SrMgMnBi2 (P-3m1); r2SCAN meta-GGA; theoretical E<sub>g</sub> 0.68 eV
K<sub>2</sub>LaNpO<sub>6</sub> (I4/m, No. 87); HSE06 hybrid DFT; theoretical E<sub>g</sub> 3.15 eV
Mn<sub>9</sub>O<sub>8</sub>Cl<sub>2</sub> (R-3m, No. 166); r2SCAN meta-GGA; theoretical E<sub>g</sub> 1.53 eV
K<sub>3</sub>BiBr<sub>3</sub>Cl<sub>3</sub> (Pc, No. 7); HSE06 hybrid DFT; theoretical E<sub>g</sub> 4.77 eV
PaCl4F (Cc); r2SCAN+rVV10; theoretical E<sub>g</sub> 2.62 eV
barium orthothiosilicate (Ba<sub>2</sub>SiS<sub>4</sub>) (P2<sub>1</sub>/m, No. 11); r2SCANh; theoretical E<sub>g</sub> 4.18 eV
CsCrF<sub>3</sub> (P3<sub>1</sub>21, No. 152); r2SCAN meta-GGA; theoretical E<sub>g</sub> 1.36 eV
NaBa<sub>4</sub>CuO<sub>4</sub>(CO<sub>3</sub>)<sub>2</sub> (I-42m, No. 121); HSE06 hybrid DFT; theoretical E<sub>g</sub> 2.86 eV